Relaxed structures from a DFT study of interstitial Cu at the Ga core of the 30° Shockley partial in GaSb (F-43m)

They can include metastable forms and reference structures, such as a clean host or a free molecule. Learned potentials proposed many of the starting structures, and made any amorphous part.

The defect in the perfect supercell (CuGa288Sb288, charge -1), relaxed in r2SCAN:
577
Lattice="22.5373 -21.2484 0 22.5373 21.2484 0 0 0 17.3492" pbc="T T T"
Ga 30.046 -10.627 0.003
Ga 10.02 -7.086 -0.001
Sb 40.073 -4.423 0.001
Ga 5.014 -3.542 -0.001
Ga 12.523 -3.546 -0.001
Ga 27.542 -3.538 -0.001
Ga 35.06 -3.536 0.003
Sb 12.524 -0.891 -0.001
Sb 20.036 -0.888 -0.002
Ga 0.006 0 -0.001
Ga 7.516 -0.004 -0.001
Ga 15.029 -0.012 0.003
Ga 22.538 -0.001 -0.001
Sb 15.033 2.643 0.007
Sb 22.541 2.654 -0.001
Ga 10.018 3.533 0.001
Ga 17.534 3.534 0.003
Ga 25.044 3.541 0
Sb 10.017 6.191 0.001
Sb 17.54 6.191 0.006
Sb 25.046 6.196 0
Ga 12.519 7.07 0.014
Ga 20.044 7.076 0.005
Ga 27.549 7.082 -0.001
Sb 12.527 9.729 0.008
Sb 20.044 9.732 0.006
Sb 27.55 9.737 -0.001
Ga 15.028 10.623 0.005
Ga 22.547 10.623 0.003
Ga 30.054 10.623 -0.001
Sb 15.037 13.279 0.009
Sb 22.553 13.278 0.007
Ga 17.542 14.173 0.014
Ga 25.055 14.166 0.004
Sb 25.048 16.82 -0.001
Ga 20.042 17.71 0
Ga 32.534 -7.068 0.09
Ga 21.289 -17.707 2.166
Sb 21.288 -15.053 2.164
Sb 28.798 -15.056 2.166
Ga 16.28 -14.166 2.165
Ga 23.791 -14.167 2.165
Sb 16.279 -11.511 2.164
Sb 23.79 -11.512 2.163
Sb 31.3 -11.516 2.166
Ga 11.271 -10.626 2.167
Ga 18.782 -10.626 2.165
Ga 26.292 -10.626 2.164
Sb 11.273 -7.971 2.166
Sb 18.783 -7.971 2.165
Sb 26.292 -7.97 2.164
Sb 33.826 -7.981 2.201
Ga 13.776 -7.086 2.167
Ga 21.285 -7.083 2.165
Ga 28.792 -7.079 2.17
Ga 36.321 -7.073 2.178
Sb 6.266 -4.429 2.167
Sb 13.776 -4.431 2.166
Sb 21.286 -4.429 2.165
Sb 28.797 -4.425 2.164
Sb 36.316 -4.421 2.166
Ga 8.769 -3.545 2.168
Ga 16.279 -3.547 2.169
Ga 23.788 -3.541 2.166
Ga 31.297 -3.536 2.17
Ga 38.82 -3.535 2.17
Sb 1.257 -0.886 2.166
Sb 8.768 -0.89 2.167
Sb 16.282 -0.893 2.17
Sb 23.791 -0.886 2.166
Sb 31.304 -0.883 2.164
Sb 38.82 -0.882 2.166
Ga 3.761 -0.002 2.167
Ga 11.271 -0.006 2.168
Ga 18.784 -0.004 2.169
Ga 26.293 0.001 2.167
Ga 33.808 0.003 2.164
Ga 41.324 0.002 2.167
Sb 3.759 2.653 2.165
Sb 11.272 2.65 2.168
Sb 18.786 2.652 2.17
Sb 26.296 2.656 2.167
Sb 33.809 2.657 2.163
Sb 41.322 2.656 2.165
Ga 6.262 3.537 2.168
Ga 13.775 3.533 2.172
Ga 21.289 3.538 2.171
Ga 28.799 3.542 2.167
Ga 36.313 3.542 2.165
Sb 13.779 6.189 2.177
Sb 21.294 6.193 2.172
Sb 28.802 6.197 2.166
Sb 36.314 6.197 2.164
Ga 8.762 7.077 2.171
Ga 16.281 7.077 2.173
Ga 23.796 7.081 2.171
Ga 31.305 7.083 2.166
Sb 16.286 9.734 2.17
Sb 23.796 9.736 2.17
Sb 31.306 9.737 2.166
Ga 11.264 10.612 2.177
Ga 18.789 10.624 2.172
Ga 26.299 10.623 2.169
Sb 18.791 13.279 2.177
Sb 26.303 13.278 2.17
Ga 21.295 14.168 2.172
Ga 28.805 14.164 2.169
Sb 21.292 16.822 2.168
Ga 23.796 17.708 2.168
Sb 22.541 -18.594 4.333
Ga 25.044 -17.709 4.335
Sb 17.532 -15.052 4.333
Sb 25.043 -15.053 4.333
Ga 20.035 -14.166 4.334
Ga 27.545 -14.168 4.335
Sb 12.524 -11.511 4.334
Sb 20.034 -11.512 4.332
Sb 27.543 -11.513 4.331
Ga 15.027 -10.626 4.334
Ga 22.536 -10.625 4.333
Ga 30.043 -10.624 4.333
Sb 15.028 -7.971 4.334
Sb 22.538 -7.97 4.332
Sb 30.048 -7.969 4.333
Ga 10.022 -7.085 4.337
Ga 17.531 -7.086 4.335
Ga 25.039 -7.082 4.334
Sb 10.021 -4.43 4.335
Sb 17.532 -4.431 4.336
Sb 25.041 -4.428 4.333
Sb 32.555 -4.423 4.333
Sb 40.073 -4.425 4.335
Ga 5.013 -3.543 4.336
Ga 12.524 -3.546 4.336
Ga 20.034 -3.543 4.336
Ga 27.543 -3.539 4.334
Ga 35.056 -3.534 4.334
Sb 5.013 -0.888 4.335
Sb 12.525 -0.89 4.335
Sb 20.036 -0.888 4.336
Sb 27.547 -0.885 4.333
Sb 35.061 -0.881 4.331
Sb 42.576 -0.885 4.334
Ga 0.005 0 4.336
Ga 7.516 -0.004 4.336
Ga 15.027 -0.006 4.338
Ga 22.539 -0.001 4.337
Ga 30.049 0.003 4.334
Ga 37.565 0.004 4.335
Sb 7.515 2.651 4.335
Sb 15.029 2.65 4.339
Sb 22.542 2.653 4.337
Sb 30.053 2.657 4.333
Sb 37.566 2.658 4.333
Ga 10.018 3.535 4.337
Ga 17.532 3.537 4.339
Ga 25.044 3.541 4.337
Ga 32.556 3.543 4.333
Ga 40.069 3.542 4.334
Sb 10.019 6.191 4.335
Sb 17.535 6.193 4.339
Sb 25.047 6.196 4.338
Sb 32.557 6.197 4.333
Ga 12.522 7.074 4.344
Ga 20.038 7.08 4.34
Ga 27.55 7.082 4.337
Ga 35.061 7.082 4.334
Sb 12.527 9.73 4.337
Sb 20.04 9.736 4.34
Sb 27.55 9.737 4.337
Ga 15.027 10.624 4.336
Ga 22.544 10.624 4.34
Ga 30.054 10.623 4.336
Sb 15.036 13.279 4.338
Sb 22.545 13.279 4.339
Sb 30.056 13.278 4.336
Ga 17.538 14.169 4.344
Ga 25.049 14.166 4.338
Sb 25.047 16.82 4.335
Ga 20.04 17.71 4.337
Ga 32.547 -7.077 4.351
Ga 21.288 -17.707 6.503
Sb 21.288 -15.053 6.501
Sb 28.798 -15.055 6.502
Ga 16.28 -14.166 6.503
Ga 23.79 -14.167 6.503
Sb 16.28 -11.511 6.501
Sb 23.788 -11.512 6.5
Sb 31.299 -11.513 6.497
Ga 11.272 -10.626 6.504
Ga 18.782 -10.626 6.502
Ga 26.288 -10.624 6.5
Ga 33.798 -10.624 6.495
Sb 11.274 -7.971 6.504
Sb 18.783 -7.971 6.502
Sb 26.292 -7.969 6.5
Sb 33.808 -7.969 6.508
Ga 13.776 -7.085 6.504
Ga 21.285 -7.084 6.502
Ga 28.792 -7.079 6.501
Ga 36.308 -7.074 6.495
Sb 6.265 -4.429 6.504
Sb 13.776 -4.43 6.503
Sb 21.287 -4.429 6.502
Sb 28.797 -4.425 6.5
Sb 36.313 -4.421 6.497
Ga 8.769 -3.545 6.505
Ga 16.279 -3.545 6.505
Ga 23.788 -3.541 6.503
Ga 31.297 -3.536 6.501
Ga 38.817 -3.536 6.501
Sb 1.257 -0.887 6.503
Sb 8.768 -0.89 6.504
Sb 16.281 -0.89 6.504
Sb 23.792 -0.887 6.503
Sb 31.303 -0.882 6.501
Sb 38.819 -0.883 6.501
Ga 3.76 -0.002 6.504
Ga 11.271 -0.006 6.505
Ga 18.783 -0.003 6.506
Ga 26.294 0.001 6.503
Ga 33.805 0.006 6.5
Ga 41.323 0.002 6.503
Sb 3.759 2.653 6.502
Sb 11.272 2.65 6.504
Sb 18.785 2.653 6.507
Sb 26.297 2.656 6.504
Sb 33.809 2.659 6.5
Sb 41.322 2.656 6.501
Ga 6.261 3.538 6.504
Ga 13.775 3.533 6.508
Ga 21.288 3.539 6.507
Ga 28.799 3.542 6.503
Ga 36.313 3.543 6.503
Sb 13.778 6.189 6.509
Sb 21.291 6.195 6.507
Sb 28.802 6.197 6.504
Sb 36.314 6.197 6.502
Ga 8.762 7.079 6.502
Ga 16.28 7.079 6.508
Ga 23.794 7.082 6.507
Ga 31.305 7.083 6.503
Sb 16.283 9.735 6.5
Sb 23.795 9.737 6.507
Sb 31.306 9.738 6.503
Ga 18.787 10.625 6.508
Ga 26.298 10.624 6.507
Sb 18.791 13.279 6.509
Sb 26.3 13.279 6.505
Ga 21.294 14.168 6.508
Ga 28.804 14.164 6.505
Sb 21.292 16.822 6.504
Ga 23.796 17.707 6.505
Sb 22.54 -18.594 8.67
Ga 25.043 -17.709 8.672
Sb 17.532 -15.051 8.67
Sb 25.043 -15.054 8.67
Ga 20.035 -14.166 8.671
Ga 27.545 -14.168 8.671
Sb 12.525 -11.511 8.671
Sb 20.034 -11.512 8.669
Sb 27.54 -11.513 8.666
Ga 15.028 -10.626 8.672
Ga 22.536 -10.624 8.669
Ga 30.038 -10.623 8.66
Sb 15.029 -7.971 8.671
Sb 22.537 -7.97 8.669
Sb 30.047 -7.969 8.667
Ga 10.021 -7.085 8.673
Ga 17.531 -7.085 8.672
Ga 25.038 -7.082 8.669
Ga 32.546 -7.076 8.668
Sb 10.021 -4.43 8.672
Sb 17.532 -4.43 8.672
Sb 25.041 -4.427 8.669
Sb 32.554 -4.422 8.667
Sb 40.074 -4.423 8.668
Ga 5.013 -3.543 8.673
Ga 12.524 -3.546 8.674
Ga 20.034 -3.543 8.673
Ga 27.541 -3.538 8.668
Ga 35.054 -3.53 8.66
Sb 5.012 -0.888 8.672
Sb 12.524 -0.89 8.672
Sb 20.037 -0.888 8.672
Sb 27.546 -0.884 8.67
Sb 35.06 -0.878 8.666
Sb 42.575 -0.884 8.67
Ga 0.005 0 8.672
Ga 7.516 -0.004 8.673
Ga 15.028 -0.007 8.675
Ga 22.539 -0.001 8.673
Ga 30.048 0.004 8.669
Ga 37.565 0.003 8.671
Sb 15.029 2.649 8.675
Sb 7.514 2.651 8.671
Sb 22.541 2.654 8.673
Sb 30.052 2.658 8.671
Sb 37.566 2.657 8.67
Ga 10.017 3.533 8.673
Ga 17.531 3.538 8.677
Ga 25.044 3.541 8.674
Ga 32.555 3.544 8.671
Ga 40.07 3.543 8.671
Sb 10.016 6.19 8.668
Sb 17.535 6.195 8.674
Sb 25.047 6.196 8.674
Sb 32.558 6.198 8.671
Ga 12.517 7.076 8.673
Ga 20.039 7.08 8.677
Ga 27.55 7.082 8.674
Ga 35.061 7.083 8.672
Sb 12.518 9.733 8.657
Sb 20.038 9.736 8.675
Sb 27.551 9.737 8.673
Ga 15.014 10.633 8.655
Ga 22.543 10.624 8.677
Ga 30.054 10.623 8.673
Sb 15.031 13.286 8.657
Sb 22.546 13.279 8.675
Sb 30.055 13.278 8.673
Ga 17.535 14.173 8.673
Ga 25.05 14.166 8.675
Sb 25.047 16.82 8.672
Ga 20.041 17.711 8.673
Ga 21.288 -17.707 10.84
Sb 21.288 -15.053 10.839
Sb 28.799 -15.056 10.839
Ga 16.28 -14.166 10.84
Ga 23.79 -14.167 10.839
Sb 16.28 -11.511 10.839
Sb 23.787 -11.512 10.837
Sb 31.29 -11.515 10.826
Ga 11.272 -10.626 10.841
Ga 18.783 -10.625 10.84
Ga 26.288 -10.624 10.835
Ga 33.785 -10.618 10.807
Sb 11.273 -7.971 10.841
Sb 18.784 -7.971 10.84
Sb 26.289 -7.969 10.836
Sb 33.807 -7.967 10.836
Ga 13.776 -7.086 10.841
Ga 21.286 -7.084 10.84
Ga 28.787 -7.077 10.83
Ga 36.299 -7.063 10.807
Sb 6.265 -4.429 10.841
Sb 13.776 -4.431 10.841
Sb 21.287 -4.429 10.84
Sb 28.794 -4.423 10.835
Sb 36.312 -4.413 10.826
Ga 8.768 -3.545 10.842
Ga 16.279 -3.546 10.842
Ga 23.789 -3.541 10.84
Ga 31.294 -3.532 10.83
Ga 38.82 -3.537 10.834
Sb 1.257 -0.886 10.84
Sb 8.767 -0.89 10.841
Sb 16.281 -0.891 10.842
Sb 23.792 -0.887 10.84
Sb 31.302 -0.88 10.836
Sb 38.82 -0.883 10.839
Ga 3.76 -0.002 10.841
Ga 11.271 -0.007 10.842
Ga 18.784 -0.004 10.842
Ga 26.294 0.001 10.84
Ga 33.805 0.007 10.835
Ga 41.324 0.002 10.84
Sb 11.27 2.649 10.841
Sb 3.759 2.654 10.839
Sb 18.786 2.652 10.843
Sb 26.297 2.655 10.841
Sb 33.809 2.66 10.837
Sb 41.322 2.657 10.838
Ga 6.262 3.537 10.841
Ga 13.774 3.529 10.845
Ga 21.289 3.538 10.844
Ga 28.8 3.542 10.841
Ga 36.313 3.543 10.839
Sb 13.78 6.187 10.836
Sb 21.293 6.193 10.842
Sb 28.802 6.197 10.841
Sb 36.314 6.197 10.839
Ga 8.764 7.077 10.834
Ga 16.281 7.074 10.848
Ga 23.796 7.081 10.844
Ga 31.305 7.082 10.841
Sb 16.281 9.737 10.814
Sb 23.795 9.737 10.843
Sb 31.306 9.737 10.841
Ga 18.791 10.625 10.848
Ga 26.299 10.623 10.843
Sb 18.794 13.279 10.836
Sb 26.3 13.278 10.842
Ga 21.299 14.17 10.844
Ga 28.804 14.164 10.843
Sb 21.292 16.824 10.841
Ga 23.797 17.708 10.842
Sb 22.542 -18.591 13.008
Ga 25.045 -17.707 13.009
Sb 17.533 -15.052 13.007
Sb 25.044 -15.052 13.007
Ga 20.036 -14.166 13.008
Ga 27.546 -14.168 13.008
Sb 12.525 -11.512 13.009
Sb 20.035 -11.512 13.007
Sb 27.539 -11.512 13.003
Ga 15.028 -10.626 13.009
Ga 22.538 -10.625 13.008
Ga 30.035 -10.616 12.987
Sb 15.028 -7.971 13.009
Sb 22.538 -7.97 13.008
Sb 30.037 -7.963 13
Ga 10.021 -7.085 13.011
Ga 17.531 -7.085 13.01
Ga 25.04 -7.082 13.008
Ga 32.532 -7.066 12.981
Sb 10.02 -4.43 13.01
Sb 17.532 -4.431 13.01
Sb 25.041 -4.428 13.008
Sb 32.546 -4.415 13
Sb 40.076 -4.414 13.008
Ga 5.013 -3.544 13.011
Ga 12.524 -3.546 13.011
Ga 20.034 -3.543 13.01
Ga 27.542 -3.538 13.006
Ga 35.047 -3.528 12.988
Sb 5.011 -0.889 13.009
Sb 12.524 -0.89 13.01
Sb 20.036 -0.888 13.01
Sb 27.547 -0.885 13.008
Sb 35.06 -0.877 13.003
Sb 42.578 -0.88 13.008
Ga 0.007 0.003 13.011
Ga 7.514 -0.007 13.011
Ga 15.028 -0.008 13.011
Ga 22.539 -0.002 13.01
Ga 30.049 0.002 13.008
Ga 37.566 0.003 13.008
Sb 7.511 2.648 13.009
Sb 15.029 2.649 13.012
Sb 22.541 2.654 13.011
Sb 30.053 2.656 13.009
Sb 37.566 2.657 13.007
Ga 10.015 3.527 13.012
Ga 17.532 3.534 13.013
Ga 25.044 3.541 13.011
Ga 32.556 3.542 13.009
Ga 40.07 3.542 13.009
Sb 10.01 6.186 13.007
Sb 17.539 6.191 13.011
Sb 25.047 6.196 13.011
Sb 32.558 6.197 13.008
Ga 12.537 6.987 13.042
Ga 20.043 7.077 13.013
Ga 27.55 7.082 13.011
Ga 35.061 7.082 13.009
Sb 12.494 9.674 12.963
Sb 20.043 9.733 13.011
Sb 27.55 9.737 13.01
Ga 15.066 10.597 12.997
Ga 22.547 10.624 13.013
Ga 30.054 10.623 13.01
Sb 15.078 13.329 12.963
Sb 22.546 13.279 13.012
Sb 30.055 13.278 13.01
Ga 17.626 14.184 13.043
Ga 25.05 14.165 13.012
Sb 25.047 16.82 13.01
Ga 20.046 17.715 13.012
Cu 13.193 11.921 14.163
Ga 21.289 -17.706 15.178
Sb 21.289 -15.052 15.176
Sb 28.797 -15.056 15.176
Ga 16.28 -14.166 15.177
Ga 23.791 -14.166 15.177
Sb 16.28 -11.512 15.176
Sb 23.791 -11.511 15.175
Sb 31.27 -11.517 15.161
Ga 33.766 -10.656 15.207
Ga 11.272 -10.626 15.178
Ga 18.783 -10.626 15.177
Ga 26.292 -10.624 15.176
Sb 11.273 -7.971 15.178
Sb 18.784 -7.971 15.177
Sb 26.293 -7.969 15.176
Sb 33.747 -7.926 15.195
Ga 13.776 -7.086 15.178
Ga 21.286 -7.084 15.177
Ga 28.792 -7.076 15.176
Ga 36.328 -7.034 15.207
Sb 6.265 -4.43 15.178
Sb 13.776 -4.431 15.178
Sb 21.287 -4.429 15.177
Sb 28.794 -4.423 15.176
Sb 36.307 -4.394 15.161
Ga 8.768 -3.545 15.18
Ga 16.279 -3.546 15.179
Ga 23.789 -3.541 15.178
Ga 31.294 -3.537 15.176
Ga 38.826 -3.535 15.182
Sb 1.257 -0.886 15.178
Sb 8.768 -0.89 15.178
Sb 16.28 -0.89 15.179
Sb 23.791 -0.887 15.178
Sb 31.304 -0.884 15.176
Sb 38.819 -0.882 15.176
Ga 3.761 -0.002 15.179
Ga 11.271 -0.008 15.18
Ga 18.783 -0.004 15.18
Ga 26.294 0.001 15.178
Ga 33.807 0.002 15.176
Ga 41.325 0.003 15.179
Sb 11.271 2.649 15.18
Sb 3.759 2.653 15.177
Sb 18.786 2.652 15.181
Sb 26.296 2.655 15.179
Sb 33.809 2.657 15.176
Sb 41.323 2.657 15.176
Ga 6.262 3.536 15.179
Ga 13.779 3.516 15.189
Ga 21.289 3.538 15.181
Ga 28.8 3.542 15.178
Ga 36.313 3.542 15.178
Sb 13.797 6.173 15.213
Sb 21.292 6.193 15.181
Sb 28.802 6.196 15.178
Sb 36.314 6.196 15.177
Ga 8.764 7.071 15.182
Ga 16.295 7.071 15.185
Ga 23.795 7.081 15.181
Ga 31.305 7.082 15.178
Sb 16.29 9.731 15.189
Sb 23.796 9.736 15.181
Sb 31.306 9.737 15.178
Ga 18.799 10.612 15.185
Ga 26.299 10.624 15.181
Sb 18.813 13.267 15.213
Sb 26.3 13.279 15.18
Ga 21.312 14.169 15.189
Ga 28.803 14.164 15.18
Sb 21.293 16.823 15.18
Ga 23.797 17.708 15.18
Sb 22.541 -18.594 17.345
Ga 25.044 -17.709 17.347
Sb 17.533 -15.052 17.345
Sb 25.043 -15.054 17.345
Ga 20.036 -14.166 17.346
Ga 27.546 -14.17 17.347
Sb 12.524 -11.511 17.346
Sb 20.035 -11.511 17.344
Sb 27.545 -11.514 17.342
Ga 15.027 -10.626 17.346
Ga 22.538 -10.625 17.345
Sb 15.028 -7.971 17.346
Sb 22.538 -7.97 17.345
Sb 30.041 -7.972 17.345
Ga 17.531 -7.085 17.347
Ga 25.04 -7.082 17.346
Sb 10.02 -4.431 17.347
Sb 17.532 -4.43 17.347
Sb 25.041 -4.427 17.345
Sb 32.556 -4.417 17.345
Ga 20.034 -3.543 17.347
Sb 5.013 -0.888 17.347
Sb 27.547 -0.884 17.346
Sb 35.063 -0.883 17.343
Sb 42.576 -0.884 17.346
Ga 30.049 0.002 17.347
Ga 37.567 0.003 17.347
Sb 7.515 2.651 17.347
Sb 30.052 2.656 17.346
Sb 37.566 2.657 17.345
Ga 32.556 3.542 17.346
Ga 40.07 3.542 17.346
Sb 32.557 6.197 17.345
Ga 35.061 7.082 17.346
Sb 30.055 13.278 17.347
